Calculated properties

[DFT-r2SCAN] silver-doped HfO2 in the polar Pca2_1 phase, Ag on 6.25% of cation sites with compensating V_O on 4.69% of O sites, stress-free, one quasi-random Hf30Ag2O61 cell, single domain, axis 1 the long one and 3 along the polarization as counted from fluorite (remark: not checked against measurements): elastic stiffness coefficient c11 (Voigt notation) = 315 GPa, elastic stiffness coefficient c22 (Voigt notation) = 367 GPa, elastic stiffness coefficient c33 (Voigt notation) = 386 GPa, elastic stiffness coefficient c23 (Voigt notation) = 129 GPa, elastic stiffness coefficient c13 (Voigt notation) = 114 GPa, elastic stiffness coefficient c12 (Voigt notation) = 137 GPa
[DFT-PBEsol] polar orthorhombic (Pca21) HfO2 with Sr on 6.25% of the cation sites and Nb on 12.5% of the cation sites, stress-free, one quasi-random Hf26Nb4Sr2O64 cell, single domain, axis 1 the long one and 3 along the polarization as counted from fluorite (remark: not checked against measurements): elastic stiffness coefficient c11 (Voigt notation) = 321 GPa, elastic stiffness coefficient c22 (Voigt notation) = 362 GPa, elastic stiffness coefficient c33 (Voigt notation) = 373 GPa, elastic stiffness coefficient c23 (Voigt notation) = 127 GPa, elastic stiffness coefficient c13 (Voigt notation) = 106 GPa, elastic stiffness coefficient c12 (Voigt notation) = 127 GPa
[DFT-HSE06] wurtzite AlN with Mg on 25% of the cation sites and Hf on 25% of the cation sites, with the dopants filling adjacent basal planes in turn, stress-free, Al24Mg12Hf12N48 cell, single domain (remark: not checked against measurements): elastic stiffness coefficient c11 (Voigt notation) = 277 GPa, elastic stiffness coefficient c12 (Voigt notation) = 111 GPa, elastic stiffness coefficient c13 (Voigt notation) = 118 GPa, elastic stiffness coefficient c33 (Voigt notation) = 238 GPa, elastic stiffness coefficient c44 (Voigt notation) = 69 GPa
[r²SCAN+rVV10] polar orthorhombic (Pca21) Hf0.5Zr0.5O2 with Sc on 12.5% of the cation sites and W on 6.25% of the cation sites, stress-free, one quasi-random Hf13Zr13Sc4W2O64 cell, single domain, axis 1 the long one and 3 along the polarization as counted from fluorite (remark: not checked against measurements): elastic stiffness coefficient c11 (Voigt notation) = 335 GPa, elastic stiffness coefficient c22 (Voigt notation) = 374 GPa, elastic stiffness coefficient c33 (Voigt notation) = 372 GPa, elastic stiffness coefficient c23 (Voigt notation) = 119 GPa, elastic stiffness coefficient c13 (Voigt notation) = 92 GPa, elastic stiffness coefficient c12 (Voigt notation) = 123 GPa